rev-vdW-DF2 with spin-orbit coupling gives 4L-WS$_2$ (AbA/BcB/CaC/BcB) (stacking sequence read from the bottom up, capital letters denote anions) (remark: not checked against measurements) an E$_v$(Γ) vs. top-surface vacuum level of -5.350 eV, a projected weight of the highest-energy valence band state on layer 1 from the bottom of 6 %, a projected weight of the highest-energy valence band state on layer 2 from the bottom of 34 %, a projected weight of the highest-energy valence band state on layer 3 from the bottom of 48 %, a projected weight of the highest-energy valence band state on layer 4 from the bottom of 12 % and an E$_C$ − E$_{vac}$,top at 0.53 of the Γ→K path of -4.362 eV.
rev-vdW-DF2 gives an AbA BcB-stacked MoS$_2$ bilayer at 0° twist (compressed along the stacking direction at 8 GPa, stacking written bottom first, anions in caps) (remark: not checked against measurements) an absolute VBM position (referenced to the vacuum above) of -5.286 eV and a CB edge position vs. top vacuum level of -4.632 eV.
rev-vdW-DF2 with spin-orbit coupling gives the polar Ab Bc configuration of parallel bilayer BN (compressed along the stacking direction at 8 GPa, stacking written bottom first, anions in caps) (remark: not checked against measurements) a VBM at K relative to the vacuum level above of -5.794 eV, a projected weight of the highest-energy valence band state on layer 1 from the bottom of 100 %, a projected weight of the highest-energy valence band state on layer 2 from the bottom of 0.00 %, a conduction band minimum at M relative to the top vacuum level of -1.496 eV, a contribution of layer 1 from the bottom to the conduction band minimum of 28 % and a contribution of layer 2 from the bottom to the conduction band minimum of 72 %.